{"formula": "MgW", "sg": "Cmmm", "case": "+0.75% biaxial strain in the (001) plane", "xc": "PET-OMAD-S (machine-learned potential)", "energy relative to the unstrained cell [meV/atom]": 2.309, "mean in-plane stress, positive in tension [GPa]": 2.978}
{"formula": "B-tantalum pentoxide", "sg": "C2/c", "case": "-1.2% equibiaxial strain in (001)", "xc": "SevenNet-0 (machine-learned potential)", "energy relative to the unstrained cell [meV/atom]": 2.510, "mean in-plane stress, positive in tension [GPa]": -2.728}
{"formula": "B2 CuZn", "case": "-1.2% equibiaxial strain in (110)", "xc": "SevenNet-l3i5 (machine-learned potential)", "energy relative to the unstrained cell [meV/atom]": 1.779, "mean in-plane stress, positive in tension [GPa]": -1.891}
{"formula": "orthorhombic Ti3MoSi3Ge", "sg": "Pmm2", "case": "+2.4% equibiaxial strain in (100)", "xc": "r2SCAN+rVV10", "remark": "doubtful", "energy relative to the unstrained cell [meV/atom]": 10.70}
{"formula": "hexagonal VMoN2", "sg": "P-6m2", "case": "-1.5% equibiaxial strain in (0001)", "xc": "PET-OMAD-S (machine-learned potential)", "energy relative to the unstrained cell [meV/atom]": 8.450, "mean in-plane stress, positive in tension [GPa]": -10.23}
{"formula": "tetragonal Fe4Co5Ni", "sg": "P4/mmm", "case": "under uniaxial strain of +3% in the [100] direction, other dimensions fixed", "xc": "PET-OMat-S (machine-learned potential)", "energy relative to the unstrained cell [meV/atom]": 6.491, "uniaxial stress, positive in tension [GPa]": 5.947}
{"formula": "rhombohedral ordered AlP0.875As0.125", "sg": "R3m", "case": "+1.5% biaxial strain in (0001), no Poisson relaxation", "xc": "PET-OMAD-S (machine-learned potential)", "energy relative to the unstrained cell [meV/atom]": 5.662, "mean in-plane stress, positive in tension [GPa]": 2.818}
{"formula": "rhombohedral In6AlAs4Sb3", "sg": "R3m", "case": "+2% equibiaxial strain in (0001)", "xc": "DFT (PBE)", "energy relative to the unstrained cell [meV/atom]": 7.130, "mean in-plane stress, positive in tension [GPa]": 1.745}
{"formula": "KNbO3", "sg": "Pm-3m", "case": "+0.75% biaxial strain in the (001) plane", "xc": "LAK", "energy relative to the unstrained cell [meV/atom]": 1.687, "mean in-plane stress, positive in tension [GPa]": 3.210}
{"formula": "GeSi7", "sg": "P-43m", "case": "-2.4% biaxial strain in the (001) plane", "xc": "DFT-LDA", "energy relative to the unstrained cell [meV/atom]": 12.82, "mean in-plane stress, positive in tension [GPa]": -4.319}
{"formula": "tetragonal Pd8PI", "sg": "P-4", "case": "-2% strain applied along the [110] axis", "xc": "PET-MAD-S 1.6 (machine-learned potential)", "energy relative to the unstrained cell [meV/atom]": 2.428, "uniaxial stress, positive in tension [GPa]": -2.335}
{"formula": "orthorhombic CaHfCo5Ni5", "sg": "Cmm2", "case": "under uniaxial strain of -3.6% in the [010] direction, other dimensions fixed", "xc": "DFT-LDA", "remark": "doubtful", "energy relative to the unstrained cell [meV/atom]": 16.71}
{"formula": "hexagonal ordered InGa0.5Al0.5O3", "sg": "P-6m2", "case": "+1% equibiaxial strain in (0001)", "xc": "DFT (PBE)", "energy relative to the unstrained cell [meV/atom]": 2.068, "mean in-plane stress, positive in tension [GPa]": 2.792}
{"formula": "tetragonal Cr3P", "sg": "I-42m", "case": "-3% biaxial strain in (110), no Poisson relaxation", "xc": "DFT (PBE)", "remark": "doubtful", "energy relative to the unstrained cell [meV/atom]": 41.72}
{"formula": "CrPSe4", "case": "nanosheet, under an in-plane biaxial strain of -2.4%", "xc": "PET-OMat-S (machine-learned potential)", "energy relative to the unstrained cell [meV/atom]": 8.022, "mean in-plane stress, positive in tension [N/m]": -1.521}
{"formula": "alpha-quartz SiO2", "sg": "P3221", "case": "+1.6% biaxial strain in the (0001) plane", "xc": "PET-OMat-S+D3(BJ) (machine-learned potential)", "energy relative to the unstrained cell [meV/atom]": 1.846, "mean in-plane stress, positive in tension [GPa]": 1.464}
{"formula": "Ti3Mo3Al2C4", "sg": "P3m1", "case": "-1% biaxial strain in the (10-10) plane", "xc": "PET-OMat-S (machine-learned potential)", "energy relative to the unstrained cell [meV/atom]": 2.919, "mean in-plane stress, positive in tension [GPa]": -3.881}
{"formula": "rhombohedral ordered Cd0.2Zn0.8S", "sg": "R3m", "case": "-2.4% equibiaxial strain in (0001)", "xc": "DFT (PBEsol)", "energy relative to the unstrained cell [meV/atom]": 11.00, "mean in-plane stress, positive in tension [GPa]": -3.521}
{"formula": "rhombohedral BiSb3S2Te4", "sg": "R3m", "case": "-2.4% equibiaxial strain in (001)", "xc": "PBE+D3(BJ)", "energy relative to the unstrained cell [meV/atom]": 8.403, "mean in-plane stress, positive in tension [GPa]": -1.998}
{"formula": "orthorhombic Sc5In2N7", "sg": "Immm", "case": "-0.8% strain applied along the [100] axis", "xc": "DFT (PBEsol)", "energy relative to the unstrained cell [meV/atom]": 0.906, "uniaxial stress, positive in tension [GPa]": -2.957}
{"formula": "orthorhombic ordered Mg0.25Cd0.25Zn0.5O", "sg": "Amm2", "case": "under uniaxial strain of +2% in the [100] direction, other dimensions fixed", "xc": "DFT (PBEsol)", "energy relative to the unstrained cell [meV/atom]": 3.156, "uniaxial stress, positive in tension [GPa]": 3.843}
{"formula": "orthorhombic YSc3AlInN6", "sg": "Pmm2", "case": "-0.8% strain applied along the [100] axis", "xc": "MACE-MPA-0 (machine-learned potential)", "energy relative to the unstrained cell [meV/atom]": 0.824, "uniaxial stress, positive in tension [GPa]": -2.797}
{"formula": "B3 zinc oxide", "case": "+2% biaxial strain in (111), no Poisson relaxation", "xc": "PET-MAD-S 1.6 (machine-learned potential)", "energy relative to the unstrained cell [meV/atom]": 9.472, "mean in-plane stress, positive in tension [GPa]": 6.278}
{"formula": "monoclinic ordered Al0.5Ga1.5O3", "sg": "Cm", "case": "+2% equibiaxial strain in (010)", "xc": "GFN1-xTB (tight binding)", "energy relative to the unstrained cell [meV/atom]": 6.580, "mean in-plane stress, positive in tension [GPa]": 4.623}